DFT results

r2SCAN+rVV10 on rescaled r2SCAN geometries predicts that P bound to the N vacancy in Hf1 N1 (Fm-3m) (remark: not checked against measurements; the small cell strains the interstitial, raising its energy) has a log10 of the vacancy-to-host-atom ratio at which half of the phosphorus is trapped at 100 °C of -79.5, a log10 of the vacancy-to-host-atom ratio at which half of the phosphorus is trapped at 400 °C of -43.8 and a log10 of the vacancy-to-host-atom ratio at which half of the phosphorus is trapped at 800 °C of -27.3.

RPBE on rescaled r2SCAN geometries gives P bound to the Ti vacancy in Al1 N2 Ti1 (I41/amd) (remark: not checked against measurements; the small cell strains the interstitial, raising its energy; the lone vacancy reconstructs, with one Al atom moved from its own site to a site of Ti) a log10 of the vacancy-to-host-atom ratio at which half of the phosphorus is trapped at 100 °C of -45.9, a log10 of the vacancy-to-host-atom ratio at which half of the phosphorus is trapped at 400 °C of -25.6 and a log10 of the vacancy-to-host-atom ratio at which half of the phosphorus is trapped at 800 °C of -16.2.